DFT results

Formula & Symmetry & Case & Theory & Remark & Surface energy σ [J m-2] \\
\hline
Ca2CuFeO3Se & P4/nmm, tetragonal & (100)-oriented surface, 5.7-Å-thick slab & MACE-MPA-0 (machine-learned potential) & - & 0.8 \\
YRe4Si2 & P42/mnm, tetragonal & (001)-oriented surface, 8.2-Å-thick slab & DFT-PBEsol & - & 3.0 \\
Sc4WRu5 & P4/mmm & (110) surface, 6.6 Å film & DFT-PBEsol & - & 2.3 \\
perovskite BaHfS3 & - & (001)-oriented surface, 6.9-Å-thick slab & DFT (r2SCAN) & doubtful: it includes the strain energy of another functional's geometry & 0.6 \\
Cu2CoBr4 & I-42m, tetragonal & (101)-oriented surface, 4.9-Å-thick slab & MACE-MPA-0 (machine-learned potential) & - & 0.0 \\
Ba2OsH6 & Fm-3m, cubic & (111)-oriented surface, 18.4-Å-thick slab & DFT (r2SCAN) & - & 0.4 \\
Co3B & Pnma & (100) surface, 5.1 Å film & r2SCAN+rVV10 & doubtful: it includes the strain energy of another functional's geometry & 3.2 \\
SrMg2Zn2 & I4/mmm, tetragonal & (100)-oriented surface, 13.3-Å-thick slab & hybrid DFT (HSE06) & doubtful: it includes the strain energy of another functional's geometry & 0.8 \\
SrCaZnP2 & Cmc21, orthorhombic & (010)-oriented surface, 8.0-Å-thick slab & DFT (LDA) & doubtful: it includes the strain energy of another functional's geometry & 1.0 \\
CaCo2Sn2 & I4/mmm, tetragonal & (100)-oriented surface, 4.2-Å-thick slab & DFT (r2SCAN) & - & 0.8 \\
Sb4Se3Te3 & Immm & (010) surface, 12.1 Å film & DFT (LDA) & doubtful: it includes the strain energy of another functional's geometry & 0.3 \\
LaYAgAl & F-43m & (110) surface, 7.8 Å film & PET-OMAD-S (machine-learned potential) & doubtful: the cell's symmetry or starting geometry may have kept it from a lower structure & 0.9 \\
InAlAsSb & Pmn21, orthorhombic & (100)-oriented surface, 19.5-Å-thick slab & HSE12 & doubtful: it includes the strain energy of another functional's geometry & 0.5 \\
In2AlP3 & Cm, monoclinic & (010)-oriented surface, 6.1-Å-thick slab & hybrid DFT (HSE06) & - & 0.8 \\
BaSe2S & P-421m, tetragonal & (100)-oriented surface, 3.5-Å-thick slab & hybrid DFT (HSE06) & - & 0.4 \\
Ba3SnN & P63/mmc, hexagonal & (11-20)-oriented surface, 15.1-Å-thick slab & rev-vdW-DF2 & doubtful: it includes the strain energy of another functional's geometry & 0.5 \\
Sc5Ru4Pt & P4/mmm, tetragonal & (101)-oriented surface, 9.4-Å-thick slab & DFT-PBEsol & - & 2.4 \\
Fe3Si & P63/mmc, hexagonal & (0001)-oriented surface, 6.1-Å-thick slab & HSEsol & doubtful: it includes the strain energy of another functional's geometry & 1.9 \\
MgAg2TeSe4 & Imma, orthorhombic & (110)-oriented surface, 11.1-Å-thick slab & hybrid DFT (HSE06) & doubtful: it includes the strain energy of another functional's geometry & 0.2 \\
MoAl & Fd-3m & (001) surface, 9.3 Å film & EAM (force field) & - & 1.6 \\
SrAgTeF & P4/nmm, tetragonal & (100)-oriented surface, 6.4-Å-thick slab & DFT-PBEsol & - & 0.6 \\
MgLaAgIn & F-43m, cubic & (110)-oriented surface, 12.9-Å-thick slab & hybrid DFT (HSE06) & doubtful: it includes the strain energy of another functional's geometry & 0.8 \\
Pd2GeSi & P4mm, tetragonal & (110)-oriented surface, 14.5-Å-thick slab & hybrid DFT (HSE06) & doubtful: it includes the strain energy of another functional's geometry & 0.7 \\
YS2 & P21/c, monoclinic & (001)-oriented surface, 15.4-Å-thick slab & DFT (LDA) & doubtful: it includes the strain energy of another functional's geometry & 1.1 \\
InGa2BAs4 & Cm, monoclinic & (010)-oriented surface, 7.8-Å-thick slab & mBEEF & doubtful: it includes the strain energy of another functional's geometry & 0.4 \\
Fe3B & Pnma, orthorhombic & (010)-oriented surface, 6.5-Å-thick slab & hybrid DFT (HSE06) & doubtful: it includes the strain energy of another functional's geometry & 2.4 \\
FrLuSe2 & R-3m, rhombohedral & (11-20)-oriented surface, 8.2-Å-thick slab & hybrid DFT (HSE06) & - & 0.4 \\
BaMg2Au & R3m, rhombohedral & (11-20)-oriented surface, 7.2-Å-thick slab & DFT (r2SCAN) & - & 0.6 \\
YNi4Sn6 & I-42m & (001) surface, 13.9 Å film & DFT (r2SCAN) & - & 0.5 \\
AgCdAlTe3 & Cm, monoclinic & (010)-oriented surface, 4.4-Å-thick slab & PET-OMat-S (machine-learned potential) & - & 0.2 \\
BaMg2AgGa & I4mm, tetragonal & (100)-oriented surface, 4.7-Å-thick slab & MACE-MPA-0 (machine-learned potential) & - & 0.6 \\
La2NiGa6 & Fm-3m, cubic & (110)-oriented surface, 6.2-Å-thick slab & DFT-PBEsol & - & 1.2 \\